Computed values

α-Al2O3 [R-3c], C on O's site next to N on O's site, charge +1, spin 1, about C1 symmetry, nucleus: Al with 5 O at 1.85 to 2.02 Å and 1 N at 2.05 Å, 2.71 Å from the atom with the most spin by HSE (remark: the ground state is unsure) => ²⁷Al quadrupolar coupling constant 4.33 MHz, asymmetry parameter η 0.50, N↑ − N↓ in the atom's Voronoi cell 0.024 electrons, PAW-sphere s spin population of the atom 0.006 electrons, l = 1 component of the spin population in the atom's PAW sphere 0.008 electrons, d-orbital spin population in the atom's PAW sphere 0.005 electrons